First-principles data

SG4 gives the (110) surface of CuGa2AsSe2 [Cmc21] (11.9 Å film) (remark: doubtful: it includes the strain energy of another functional's geometry) an E_surf of 0.32 J/m^2. MS0 predicts that W2PtPd3 [Pmm2] has a density of states N(E) averaged over approximately E_F ± 0.2 eV of 0.549 states/eV per atom. PBEsol gives rubidium rhodium chloride (Rb3RhCl6) [P-3m1] a calculated band gap of 1.79 eV. HSE06 predicts that Fe2S3N [Pm] (remark: doubtful) has a calculated band gap of 0.70 eV.